DFT results

low-density non-crystalline InGaZnO4 (mass density 5.24 g/cm³), In atom (with a share of the trapped electrons; neighbours O at 2.12, 2.14, 2.39 and 2.43 Å; nearest metal Ga at 2.64 Å; 1.92 Å from the defect) at an O vacancy (charge 0; the missing O was bonded to 1 In, 1 Ga and 2 Zn; nearest metals Ga at 1.5 Å, In at 1.9 Å, Zn at 2.4 Å, Zn at 2.5 Å and Zn at 3.6 Å)
functional: r2SCAN meta-GGA
remark: a learned potential made the glass
excess s-electron population in the atomic sphere over that of the same atom in the absence of the defect: 0.13